[PBEsol, with HSE06's band energies] 2H-LiTaSe2, carriers: electrons: acoustic phonons' share of the electrons' resistance, to the nearest 5% = 20 %, electrons' density-of-states mass on HSE06's bands = 1.54 mₑ
[PBEsol, with HSE06's band energies] LiBaP (P6_3/mmc, No. 194), carriers: electrons: acoustic phonons' share of the electrons' resistance, to the nearest 5% = 5 %, electrons' density-of-states mass on HSE06's bands = 1.26 mₑ
[PBEsol, with HSE06's band energies] 2H-PbI2, carriers: electrons: acoustic phonons' share of the electrons' resistance, to the nearest 5% = 5 %, electrons' density-of-states mass on HSE06's bands = 0.44 mₑ
[PBEsol, with HSE06's band energies] Pb2TeI2 (P-3m1, No. 164), carriers: electrons: acoustic phonons' share of the electrons' resistance, to the nearest 5% = 0.0 %, electrons' density-of-states mass on HSE06's bands = 0.36 mₑ
[PBEsol, with HSE06's band energies] hexagonal GaS: acoustic phonons' share of the electrons' resistance, to the nearest 5% = 10 %, electron mobility in the basal plane = 100 cm²/(V s)
[PBEsol, with HSE06's band energies] RbTlO2 (R-3m), carriers: electrons: acoustic phonons' share of the electrons' resistance, to the nearest 5% = 0.0 %, electrons' density-of-states mass on HSE06's bands = 0.30 mₑ
[PBEsol, with HSE06's band energies] RbInTe2 (I4/mcm, No. 140), carriers: electrons: acoustic phonons' share of the electrons' resistance, to the nearest 5% = 0.0 %, electrons' density-of-states mass on HSE06's bands = 0.30 mₑ